DFT results

compound & symmetry & case & theory & remark & result \\
\hline
Ni4AuIn & C2/m & at 2.5 GPa & DFT (r2SCAN) & - & average DOS within approximately ±0.2 eV of the Fermi level 1.163 states/eV per atom \\
cubic Ag$_7$Tl & Fm-3m & - & DFT (PBEsol) & doubtful: the k-mesh, or the interpolation on it, may be too coarse & average DOS within approximately ±0.2 eV of the Fermi level 0.217 states/eV per atom \\
tetragonal La$_2$TiZnAs$_2$O$_2$ & P-4m2 & - & DFT (PBEsol) & - & average DOS within approximately ±0.2 eV of the Fermi level 0.531 states/eV per atom; G$_{VRH}$ 44.47 GPa; polycrystalline Young's modulus (Hill) 113.4 GPa; elastic constant C$_{11}$ 163.5 GPa; elastic constant C$_{12}$ 57.38 GPa; elastic constant C$_{13}$ 54.38 GPa \\
tetragonal Ni$_3$Pt$_4$Cu & P4/mmm & - & HSE03 & - & average DOS within approximately ±0.2 eV of the Fermi level 0.373 states/eV per atom; spin polarization near the Fermi level -32.86 %; maximum site-projected spin moment 1.318 μ_B \\
tetragonal Ca$_2$MgHg$_4$Ga$_3$ & P-4m2 & cell parameters taken from Ca$_2$MgAu$_4$Ga$_3$ & HSE12+SOC & - & average DOS within approximately ±0.2 eV of the Fermi level 0.314 states/eV per atom \\
trigonal SrCa$_3$Cu$_4$ & P3m1 & +2% uniaxial deformation along [1-100] & BEEF-vdW & - & average DOS within approximately ±0.2 eV of the Fermi level 0.556 states/eV per atom \\
trigonal Ti$_2$SiWC$_4$ & P3m1 & - & DFT (LDA) & - & average DOS within approximately ±0.2 eV of the Fermi level 0.274 states/eV per atom \\
orthorhombic Au$_3$Cu & Pmmn & - & HISS & - & average DOS within approximately ±0.2 eV of the Fermi level 0.246 states/eV per atom \\
FeMg6Ge2 & P-62m & - & DFT (r2SCAN) & - & average DOS within approximately ±0.2 eV of the Fermi level 0.483 states/eV per atom; spin polarization near the Fermi level -26.65 % \\
orthorhombic CrIrTe & Cmcm & - & r2SCAN+D3(BJ) & - & average DOS within approximately ±0.2 eV of the Fermi level 0.353 states/eV per atom \\
cubic NbRu$_2$Li & Fm-3m & cell parameters taken from NbRu$_2$Zn & DFT (r2SCAN) & - & average DOS within approximately ±0.2 eV of the Fermi level 0.835 states/eV per atom; Fermi-surface average of v$_F$ 3.872 10⁵ m/s; G$_{VRH}$ 59.30 GPa; polycrystalline Young's modulus (Hill) 159.1 GPa; elastic constant C$_{11}$ 255.6 GPa; elastic constant C$_{12}$ 123.5 GPa \\
monoclinic Ta$_2$PdS$_6$ & C2/m & +1.5% biaxial strain parallel to (001) & rVV10 & - & average DOS within approximately ±0.2 eV of the Fermi level 0.102 states/eV per atom; E(ε) − E(0) 3.072 meV atom⁻¹; mean in-plane stress (negative in compression) 1.656 GPa \\
SrNiS2O & Cmcm & - & r2SCAN+rVV10 & - & average DOS within approximately ±0.2 eV of the Fermi level 0.440 states/eV per atom \\
monoclinic PrCoC$_2$ & Cc & - & LDA+U & - & average DOS within approximately ±0.2 eV of the Fermi level 0.293 states/eV per atom; spin polarization near the Fermi level 7.98 %; maximum site-projected spin moment 1.927 μ_B \\
trigonal Fe$_5$Si & P-3m1 & -0.5% biaxial strain parallel to (0001) & WC & - & average DOS within approximately ±0.2 eV of the Fermi level 0.764 states/eV per atom; spin polarization near the Fermi level -16.81 %; maximum site-projected spin moment 2.359 μ_B; E(ε) − E(0) 0.913 meV atom⁻¹; mean in-plane stress (negative in compression) -2.362 GPa \\
monoclinic Ni$_5$Ge & C2/m & +2% biaxial strain parallel to (100) & DFT (r2SCAN) & - & average DOS within approximately ±0.2 eV of the Fermi level 0.984 states/eV per atom; spin polarization near the Fermi level -56.24 %; maximum site-projected spin moment 0.463 μ_B; E(ε) − E(0) 9.811 meV atom⁻¹; mean in-plane stress (negative in compression) 6.926 GPa \\